Calculated properties

compound; symmetry; case; method; remark; ⁶⁹Ga isotropic hyperfine coupling [MHz]; ⁶⁹Ga anisotropic hyperfine parameter b (A∥ = a + 2b) [MHz]
wurtzite GaN; P6_3mc, No. 186; pair made of Mg replacing Ga and Zn replacing Ga, charge 0, spin 1, about Cs symmetry, nucleus: Ga with 4 N at 1.93 to 1.95 Å, 3.76 Å from the atom with the most spin, mean of 2 alike; DD-PBE0 on HSE06 geometries; "probably depends on the cell's size; the isotropic part lacks core polarization"; -25.4; 0.86